Calculated properties

Task: estimate the r2SCAN meta-GGA result for YCu9Sn2 (P4/mbm).
Answer: calculated band gap 0.00 eV

Task: estimate the HSE06 hybrid DFT result for CsLiRuF6 (P312).
Answer: calculated band gap 2.56 eV

Q: What does r2SCAN meta-GGA give for Zr3Rh2Pd (P4/mmm)?
A: The calculated band gap is 0.00 eV.

Task: estimate the r2SCAN meta-GGA result for Ti4Ni3Rh (R-3m).
Answer: calculated band gap 0.00 eV

Q: What does HSE06 hybrid DFT give for In2SnBi2 (C2/m)?
A: The calculated band gap is 0.00 eV.

Q: What does r2SCAN meta-GGA give for ordered Zr0.5Ti0.5Ni (P21/m)?
A: The calculated band gap is 0.00 eV.

Task: estimate the HSE06 hybrid DFT result for CaRuO4F (C2/m).
Answer: calculated band gap 1.62 eV

Q: What does HSE06 hybrid DFT give for Ba4Au2O (P21/m)?
A: The calculated band gap is 0.00 eV.

Q: What does HSE06 hybrid DFT give for AgPuF6 (R-3)?
A: The calculated band gap is 1.67 eV.

Task: estimate the r2SCAN+U result for Ni4B2S6O25 (P-3).
Answer: calculated band gap 4.18 eV

Q: What does HSE06 hybrid DFT give for AgCrGeS3 (Cmcm)?
A: The calculated band gap is 1.43 eV.

Task: estimate the r2SCAN meta-GGA result for ScAg5Zn6 (Immm).
Answer: calculated band gap 0.00 eV

Task: estimate the HSE06 hybrid DFT result for Ca(NH3)(H5BN)2 (P21/c).
Answer: calculated band gap 6.04 eV

Task: estimate the HSE06 hybrid DFT result for Tb2Au5F21 (P-1) (remark: 4f levels left out).
Answer: calculated band gap 4.05 eV

Q: What does HSE06 hybrid DFT give for Li2ZrTiRh2Sn2 (P-4m2)?
A: The calculated band gap is 1.54 eV.

Task: estimate the r2SCAN+rVV10 result for Sr3MgBr8 (C222).
Answer: calculated band gap 5.00 eV

Q: What does HSE06 hybrid DFT give for Rb2CoBeH6 (P-3m1)?
A: The calculated band gap is 0.00 eV.

Q: What does GW (G0W0 from r2SCAN) give for Sr4Zn3F14 (P-62m)?
A: The calculated band gap is 9.40 eV.

Q: What does r2SCAN+rVV10 give for C13H9N7O8S2Zn (C2/c)?
A: The calculated band gap is 2.37 eV.

Task: estimate the HSE06 hybrid DFT result for PrSmO2Cl2 (P4mm) (remark: 4f levels left out).
Answer: calculated band gap 6.06 eV

Task: estimate the HSE06 hybrid DFT result for CaBiRh2O6 (R3).
Answer: calculated band gap 0.31 eV

Q: What does HSE06 hybrid DFT give for CoRuO4 (P21/c)?
A: The calculated band gap is 1.61 eV.

Task: estimate the r2SCAN+rVV10 result for Tl4MgCl6 (R-3c).
Answer: calculated band gap 3.55 eV

Task: estimate the r2SCAN+rVV10 result for Cs4KNaSb2 (P-6m2).
Answer: calculated band gap 0.57 eV

Task: estimate the r2SCAN meta-GGA result for La4PdC (C2/c).
Answer: calculated band gap 0.00 eV

Task: estimate the r2SCAN meta-GGA result for Sr2Ir4InGa3 (P-4m2).
Answer: calculated band gap 0.00 eV

Q: What does HSE06 hybrid DFT give for BaAuNpO6 (C2)?
A: The calculated band gap is 2.55 eV.

Q: What does r2SCAN+U give for FrNiVF6 (Imma)?
A: The calculated band gap is 1.91 eV.

Task: estimate the HSE06 hybrid DFT result for CaAu2F12 (P-4m2).
Answer: calculated band gap 3.79 eV

Task: estimate the r2SCAN+rVV10 result for AgBi2TeS3 (R-3m).
Answer: calculated band gap 0.00 eV

Q: What does HSE06 hybrid DFT give for Ag2TeSeS2 (Cc)?
A: The calculated band gap is 1.67 eV.

Task: estimate the r2SCAN meta-GGA result for BaPtSnSi2 (I4mm).
Answer: calculated band gap 0.00 eV